r²SCAN gives an Mo atom inserted into amorphous Zr2Al2O7 (defect charge +2, EF at mid-gap, mean over cells (lowest-energy site in each)) (remark: not checked against measurements; a learned potential made the glass) a formation energy in the Mo-rich limit (bulk Mo reference) of 1.44 eV and a solution energy relative to an isolated Mo atom of -4.18 eV.

r²SCAN predicts that C at a vacancy trap on the Al sublattice of AlRh (space group Pm-3m) (1 Al and 4 Rh around C, counting Al vacancy formation relative to pure Al, C chemical potential set by diamond) (remark: not checked against measurements) has an energy of solution ΔE_sol (ZPE not included) of 6.01 eV.

r²SCAN predicts that Au on Hf's site in HfN (space group Fm-3m) (remark: not checked against measurements) has a solution energy of Au relative to bulk Au and bulk Hf of 5.85 eV.

r²SCAN predicts that interstitial Al in H-free amorphous SiOC at 9% C (q = 0, average of the lowest-energy sites of the cells) (remark: not checked against measurements; the glass is a bond-switching model) has a formation energy in the Al-rich limit (bulk Al reference) of 0.67 eV and a solution energy relative to an isolated Al atom of -2.92 eV.

rev-vdW-DF2 on r2SCAN+rVV10 geometries gives one triplet O2 molecule in amorphous SiO2 (OH/Si = 1/6, modeled as Si36O75H6) (most stable site in a single supercell, center 3 Å from the nearest unperturbed host atom, shortest guest–host distance d(O–O) = 2.97 Å) (remark: not checked against measurements; the glass is a bond-switching model; the search can miss sites where the gas takes an electron or reacts) a solution energy (relative to the free gas, negative if bound) of -0.28 eV.

optB86b-vdW on r2SCAN geometries gives interstitial Au (Au(i)) in TiSi2 (space group Fddd) (remark: not checked against measurements) an Au defect formation energy (reference: elemental bulk Au) of 3.22 eV.

PBEsol on rescaled r2SCAN geometries gives interstitial C (C(i)) in AlOs (space group Pm-3m) (C at the most stable site, with 2 Al and 4 Os neighbors, relative to diamond) (remark: not checked against measurements) an energy of solution ΔE_sol (ZPE not included) of 1.57 eV.

r2SCAN+rVV10 on r2SCAN geometries gives an extra In atom in organosilicate glass (SiCOH) with one methyl group to each Si (charge 0, mean over cells' lowest sites) (remark: not checked against measurements; the glass is a bond-switching model) a formation energy in the In-rich limit (bulk In reference) of 2.06 eV and a solution energy relative to an isolated In atom of -0.58 eV.